Calculated properties

When an O atom (bonded to 1 In, 1 Ga and 1 Zn; 3.58 Å from the defect) at an O vacancy (charge 0; the missing O was bonded to 1 In, 1 Ga and 1 Zn; nearest metals In at 1.7 Å, Zn at 2.0 Å, Ga at 2.1 Å, Zn at 2.8 Å and Ga at 3.1 Å) in amorphous InGaZnO4 (cooled at 3 K/ps) is calculated with LAK on r²SCAN geometries (remark: such values missed their lab check; a learned potential made the glass; it may ionize in a larger cell), the nuclear quadrupole coupling constant C_Q of ¹⁷O is 4.74 MHz.